Simulation summary

When an O atom (bonded to 1 In, 1 Ga and 2 Zn at 1.83 to 2.17 Å) in amorphous InGaZnO4 (cooled at 3 K/ps) (defect-free, quenched sample 2) is calculated with LAK on r²SCAN geometries (remark: such values missed their lab check; a learned potential made the glass), the ¹⁷O QCC (C_Q) is 3.00 MHz.